Simulation summary

Task: estimate the PBE result for hexagonal ordered PbSi$_{1.5}$Ge$_{0.5}$ (#187).
Answer: mixing enthalpy with respect to P-6m2 PbGe$_{2}$ and P-6m2 PbSi$_{2}$ 15.71 meV atom⁻¹